Simulation summary

PET-OMat-S (machine-learned potential) gives Mn2Fe4CoNi5 in Pmm2 (+1% uniaxial strain along [010]) an average volume per atom of 11.1 Å³ per atom.